Calculated properties

According to r2SCAN, ordered Cs0.75Na0.25Pb (Cmcm) (300 K) has a lattice thermal conductivity along the a axis within a single 100 nm grain of 0.16 W/(m·K), a lattice thermal conductivity along the b axis within a single 100 nm grain of 0.14 W/(m·K) and a c-axis lattice thermal conductivity of a single 100 nm grain of 0.17 W/(m·K). At the r2SCAN+U level, Ba2CrNbO6 (P63/mmc) (at 300 K) shows a lattice thermal conductivity along the a axis within a single 100 nm grain of 3.4 W/(m·K), a lattice thermal conductivity along the b axis within a single 100 nm grain of 3.4 W/(m·K) and a c-axis lattice thermal conductivity of a single 100 nm grain of 3.0 W/(m·K). At the r2SCAN level, zircon-type samarium vanadate (600 K) shows a lattice thermal conductivity along the a axis within a single 100 nm grain of 3.2 W/(m·K), a lattice thermal conductivity along the b axis within a single 100 nm grain of 3.2 W/(m·K) and a c-axis lattice thermal conductivity of a single 100 nm grain of 4.2 W/(m·K). At the r2SCAN level, FeAsSe (P2_1/c) (600 K) shows a lattice thermal conductivity along the a axis within a single 100 nm grain of 8.3 W/(m·K), a lattice thermal conductivity along the b axis within a single 100 nm grain of 8.7 W/(m·K) and a c-axis lattice thermal conductivity of a single 100 nm grain of 8.6 W/(m·K). According to r2SCAN+rVV10, CuIn2AsTe2 (I-4m2) (600 K) has a lattice thermal conductivity along the a axis within a single 100 nm grain of 2.6 W/(m·K), a lattice thermal conductivity along the b axis within a single 100 nm grain of 2.6 W/(m·K) and a c-axis lattice thermal conductivity of a single 100 nm grain of 1.6 W/(m·K). According to r2SCAN+U, CuCr(PO4)2 (P2_1/m) (300 K) has a lattice thermal conductivity along the a axis within a single 100 nm grain of 5.0 W/(m·K), a lattice thermal conductivity along the b axis within a single 100 nm grain of 5.6 W/(m·K) and a c-axis lattice thermal conductivity of a single 100 nm grain of 4.8 W/(m·K). At the r2SCAN level, MnRhTiSe4 (Cm) (at 600 K) (remark: metallic, and in good metals electrons carry most of the heat; the lattice part leaves out scattering by electrons, so may be too high) shows a lattice thermal conductivity along the a axis within a single 100 nm grain of 0.62 W/(m·K), a lattice thermal conductivity along the b axis within a single 100 nm grain of 1.1 W/(m·K) and a c-axis lattice thermal conductivity of a single 100 nm grain of 0.68 W/(m·K). At the r2SCAN level, Ga2Si2O7 (P2_1/c) (600 K) shows a lattice thermal conductivity along the a axis within a single 100 nm grain of 3.6 W/(m·K), a lattice thermal conductivity along the b axis within a single 100 nm grain of 3.6 W/(m·K) and a c-axis lattice thermal conductivity of a single 100 nm grain of 3.3 W/(m·K).